Simulation summary

Crystal, Symmetry, Case, Method, Remark, Spacing of the Co-Co neighbours stretched most by the load at 27.5% strain in tension [Å], Spacing of the Co-Co neighbours stretched most by the load at 30% strain in tension [Å], Spacing of the Co-Co neighbours stretched most by the load at 32.5% strain in tension [Å]
Co, #225, under [111] uniaxial tensile stress, DFT-PBEsol, past the first instability in PBEsol, 2.898, 2.941, 2.985